Task: estimate the MS-B86bl result for Ga2IBr (C2/m).
Answer: mean electron effective mass 0.15 electron masses